We ran r2SCAN+rVV10 on Bi₆AgBa₃Se₁₃ (P2₁/m) and found that its unsigned on-site spin magnetic moment (Ag, w/ SOC) is 0.16 μB and its total spin magnetization with SOC is 0.89 μB per formula unit.
We ran r²SCAN on CoPt6Cu (Fm-3m) and found that its unsigned on-site spin magnetic moment (Co, w/ SOC) is 2.27 μB, its unsigned on-site spin magnetic moment (Pt, w/ SOC) is 0.19 μB and its total spin magnetization with SOC is 3.17 μB per formula unit.
We ran r²SCAN on Ga₃HfSc₅ (P6₃/mcm) and found that its unsigned on-site spin magnetic moment (Hf, w/ SOC) is 0.50 μB and its total spin magnetization with SOC is 3.14 μB per formula unit.
We ran r²SCAN on CoIr3 (Cmmm) and found that its unsigned on-site spin magnetic moment (Co, w/ SOC) is 2.02 μB.